First-principles data

Task: estimate the HSE06 result for the (Si_Ga–v_Zn) defect complex in monoclinic IGZO in P2/m (Ga and Zn ordered in rows, charge 0, spin 1/2, about C1 symmetry, nucleus: O with 1 Ga at 1.89 Å and 1 Zn at 1.99 Å, with the most spin) (remark: this charge is never the stable one).
Answer: site-projected net spin of p character (PAW sphere) 0.688 electrons